crystal  symmetry  system  functional  remark  result
InGa₂AlO₆  Cm  -  r2SCAN  -  theoretical largest energy gap near the Fermi level 2.912 eV; theoretical energy of the lowest unoccupied state relative to the highest occupied state 2.912 eV
L12 Fe3Pt  Pm-3m  (111) surface, 4.3 Å film  r2SCAN  doubtful: it includes the strain energy of another functional's geometry  surface energy 2.00 J m-2
Ag₁₁CuSn₄  Fmm2  neutral Ag vacancy defect (VAg) (site 4 of 5), 32-atom supercell, elemental reference states  r2SCAN  -  defect formation energy 0.33 eV
Ge₄Se₃S  -  sheet  PBE  -  conduction band minimum below the vacuum level 3.38 eV
NbVO₄  I4₁md  -  PBEsol  -  bulk modulus K 228 GPa
C  Fmmm  sheet, 2 layers  r2SCAN+rVV10  -  cleaving energy 0.40 J m-2
PdSn(010) surface  Pnma  film 8.0 angstroms in thickness  LDA  doubtful: it includes the strain energy of another functional's geometry  surface energy 1.40 J m-2
IrPtAu₂(112̄0) surface  P6̄m2  film 6.9 angstroms in thickness  PBE  doubtful: it includes the strain energy of another functional's geometry  surface energy 1.30 J m-2
KO₃Br(112̄0) surface  R3m  film 14.8 angstroms in thickness  HSEsol  -  ionisation energy 7.54 eV
Cs₂ClBr  R3̄m  substitutional S impurity at the Br site (SBr), substituted fraction x = 1/7  PBE  -  a-axis lattice constant 5.093 Å; unit-cell parameter c 25.15 Å; avg. dopant–NN distance (6 neighbors) 3.633 Å; atomic volume change ΔΩ/Ω0 -0.420 %
NbTi₃C₄  R3̄m  substitutional Cl impurity at the C site (ClC) (next to 6 Ti), substituted fraction x = 1/16  PET-OMat-S (machine-learned potential)  -  energy of substitution 0.53 eV
GdYSb₂(112̄0) surface  R3̄m  film 4.4 angstroms in thickness  PBE  -  maximum atom-resolved spin moment 6.943 Bohr magnetons